- In2GaP2As (Imm2): GGA-PBEsol cell volume per atom 24.4 Å3/atom
- Si<sub>2</sub>SnGe (P-4m2, tetragonal), point defect Li<sub>i</sub><sup>0</sup>, pure-element reservoirs, 32-atom supercell: GGA-PBE E<sub>form</sub> 0.09 eV
- chalcopyrite GaAlP<sub>2</sub>: GGA-PBE formation enthalpy -0.52 eV atom⁻¹
- BeGePAs (R3m, rhombohedral): PET-OMat-S (machine-learned potential) second-order elastic constant C<sub>44</sub> 47.68 GPa
- TiCr<sub>3</sub>Fe<sub>4</sub>S<sub>8</sub> (P-3m1, trigonal): GGA-PBE (remark: not the ground state; doubtful) cell volume per atom 14.7 Å3/atom
- WMoSe<sub>4</sub> (Pmma, orthorhombic), isolated sheet, 2-layer-thick film: optB88-vdW IP 5.18 eV
- 1T-HfS2 (P-3m1), sheet, 3 layers: HSE06@PBE calculated minimum direct energy gap 2.934 eV
- InGa<sub>2</sub>AlAs<sub>4</sub> (R3m, rhombohedral), point defect Sb<sub>As</sub> (next to 4 Ga), 1 out of 16: r2SCAN+rVV10 (remark: doubtful: it includes the strain energy of another functional's geometry) substitution energy 0.61 eV